Simulation summary

At the MACE-MPA-0 (machine-learned potential) level, Mg₂LiSc₃In₂ intermetallic in P4̄m2, tetragonal shows a bulk elastic modulus of 50 GPa.